Computed values

Within HSE06, a neutral v_Bi center in a sheet of bismuth indium bromide (BiInBr6) (under +2.4% of biaxial strain in its plane, 32-atom cell) is found to have a calculated HOMO-LUMO gap of 2.176 eV, a total magnetization of the cell of 3 μB and a largest local spin magnetic moment μ_spin of 0.382 μB. The (111) surface of thallium tungsten chloride (Tl2WCl6) (space group Fm-3m, cubic) (17.4 Å film) was studied in PET-OMAD-S (machine-learned potential), where its γ_surf equals 0.07 J m⁻². The (110) surface of alpha-cristobalite GaPO4 (9.7 Å film) was studied in PBE, where its ionization energy equals 7.87 eV. Within PBE, ordered InAlSe1.5S1.5 (space group C2, monoclinic) (remark: doubtful: it includes the strain energy of another functional's geometry) is found to have a formation energy referenced to the R32 phases of InAlS3 and InAlSe3 of 7.502 meV/atom. Cu4OS (space group P-43m, cubic) was studied in LDA (remark: doubtful), where its mean clamped-ion dielectric constant equals 9.766. A N_S center (site 1 of 2) in ordered MoS0.5Se1.25Te0.25 (space group P3m1, trigonal) (1 in 6) was studied in PBE+D3(BJ), where its ΔE_sub equals 1.96 eV. A neutral Zn_Ge center in chalcopyrite ZnGeP2 (32-atom cell, from the pure elements) was studied in PBE+D3(BJ) (remark: doubtful: it includes the strain energy of another functional's geometry), where its E_f equals 1.16 eV. Within PBEsol, a neutral v_Ni center (site 1 of 2) in platinum palladium nickel silicide (PtPd2Ni3Si3) (space group Amm2, orthorhombic) (36-atom cell) is found to have a mean outward displacement of first-shell atoms from the defect site of -0.025 Å and a largest host-atom relaxation distance of 0.075 Å. In experiments on Nb (Im-3m), the mean surface energy is 2.1 J/m² (high temperature, printed temperature unit doubtful). Within PET-OMAD-S (machine-learned potential), the (110) surface of Nb (11.5 Å film) is found to have a γ_surf of 2.12 J m⁻². A neutral In-on-Ga antisite (site 3 of 4) in InGa2AsSb2 (space group Cm) (36-atom cell) was studied in PBE+D3, where its calculated HOMO-LUMO gap equals 0.000 eV. An Al_Cd center (site 1 of 3) in ordered Cd0.75Zn0.25Se (space group P3m1, trigonal) (8.33% Al) was studied in PBEsol, where its calculated widest band gap in the vicinity of the Fermi level equals 0.536 eV and its calculated HOMO-LUMO gap equals 0.000 eV. the Ag-Cu compound AgCu (space group R-3m, rhombohedral) was studied in PET-OMAD-S (machine-learned potential), where its elastic constant C44 equals 39.34 GPa, its Poisson's ratio (Hill) equals 0.358, its longitudinal wave velocity of the polycrystalline aggregate equals 4.317 km/s, its aggregate shear-wave velocity VS equals 2.032 km/s and its θD^el equals 281.3 K.